DFT-r2SCAN predicts that perovskite strontium hafnium sulfide [Pnma] has an electron density-of-states effective mass of 1.03 mₑ, a density of states effective mass of holes mdh of 0.81 mₑ, a minimum CB to CB+1 separation ΔE_min around the CBM of 0.00 eV, an electron effective mass in the lightest direction of 0.35 mₑ, a heaviest principal electron mass of 0.58 mₑ and a splitting between the spin-up and spin-down conduction band minima of 0.00 eV. a calculation of effective masses (r²SCAN on HSE06's structure, without spin-orbit coupling) predicts that Zn3TeS2 [Cc] has an electron density-of-states effective mass of 0.16 mₑ, a density of states effective mass of holes mdh of 1.04 mₑ, a direction-averaged hole mass of 0.66 mₑ, a minimum CB to CB+1 separation ΔE_min around the CBM of 0.84 eV, an electron effective mass in the lightest direction of 0.16 mₑ and a heaviest principal electron mass of 0.17 mₑ.